Compound; Symmetry; Functional; Calculated excess of the least direct gap over the band gap by DD-RSH-CAM [eV]
HfGe4S6; R3c, rhombohedral; DD-RSH-CAM with spin-orbit coupling; 0.35
ordered Ge0.75Si0.25S2; P-4, tetragonal; DD-RSH-CAM with spin-orbit coupling; 0.00
Ba3Sc2O6; I4/mmm, tetragonal; DD-RSH-CAM with spin-orbit coupling; 0.00
MoSiSe2S2; P3m1, trigonal; DD-RSH-CAM with spin-orbit coupling; 0.83
MgAlPS; R3m, rhombohedral; DD-RSH-CAM; 0.58
ordered Ge0.5Si0.5As; R3m, rhombohedral; DD-RSH-CAM with spin-orbit coupling; 1.08
LiAl3GeSb2; Imm2, orthorhombic; DD-RSH-CAM with spin-orbit coupling; 0.55
lithium niobite; P63/mmc, hexagonal; DD-RSH-CAM with spin-orbit coupling; 0.00
chalcopyrite lithium gallium telluride; -; DD-RSH-CAM with spin-orbit coupling; 0.19
Cs2SnTe4; Pnma, orthorhombic; DD-RSH-CAM with spin-orbit coupling; 0.06
LiAl2PS2; Pnnm, orthorhombic; DD-RSH-CAM; 0.10
BaSeO3; R3m; DD-RSH-CAM with spin-orbit coupling; 0.00
alumina; Pbcn, orthorhombic; DD-RSH-CAM; 0.00
barium aluminum tantalate; Fm-3m, cubic; DD-RSH-CAM with spin-orbit coupling; 0.00
KTaO3; Pm-3m; DD-RSH-CAM with spin-orbit coupling; 0.63
Cd2Ge2Te3Se; R3m; DD-RSH-CAM with spin-orbit coupling; 0.08
HgGa2Se2; R-3m; DD-RSH-CAM with spin-orbit coupling; 0.17
Zn10Ni3O16; C2/m, monoclinic; DD-RSH-CAM with spin-orbit coupling; 0.00
cesium tantalate; P4mm, tetragonal; DD-RSH-CAM with spin-orbit coupling; 0.14
CsGaTe2; C2/c, monoclinic; DD-RSH-CAM with spin-orbit coupling; 0.37
copper antimony disulfide; C2/c, monoclinic; DD-RSH-CAM with spin-orbit coupling; 0.01
CuAu-ordered GaAlAs2; P-4m2; DD-RSH-CAM with spin-orbit coupling; 0.11
LiSi2As3; Cmc21, orthorhombic; DD-RSH-CAM with spin-orbit coupling; 0.35
BeSi3As2; I-4m2; DD-RSH-CAM with spin-orbit coupling; 0.00